DFT results

tin monoxide (SnO) in #31 | r²SCAN+rVV10 | calculated minimum direct band gap 2.329 eV; vs observed: SnO (P4/nmm): smallest direct gap = 2.27 eV
BaGeAs2O8 in #12 | v2-sregTM | calculated minimum direct band gap 3.383 eV